Computed values

[PBE0-D3(BJ)/SMD//B3LYP-D4 with 12 explicit outer waters] the aqueous equilibrium [Cu(H2O)6]²⁺ + H2P2O7²⁻ ⇌ [Cu(H2P2O7)(H2O)5] + H2O, ligand, in any protonation state: pyrophosphate (remark: the same calculation in ωB97M-V/SMD missed its lab check; the method's mean absolute error on like measurements is 2.2 log units): log10 of the binding constant at 25 °C = 4.2
[HSE06 on r²SCAN geometries] reduced-density amorphous InGaZnO₄ (ρ = 5.24 g cm⁻³), Ga atom (bonded to 4 O at 1.84 to 1.89 Å), defect-free, quenched sample 1 (remark: such values missed their lab check; a learned potential made the glass): quadrupole coupling C_Q of ⁷¹Ga = 13.0 MHz